Computed values

[rev-vdW-DF2] Ru(acac)(CO) adsorbed on Al/Ru-terminated RuAl(110), acac: acetylacetonate: shortest bond from adsorbate Ru to surface Al = 2.38 Å, shortest bond from adsorbate Ru to surface Ru = 2.73 Å, shortest bond from adsorbate C to surface Ru = 2.02 Å, shortest bond from adsorbate O to surface Ru = 2.08 Å, shortest bond from adsorbate O to surface Al = 1.94 Å, longest C-C bond length within the adsorbate = 1.52 Å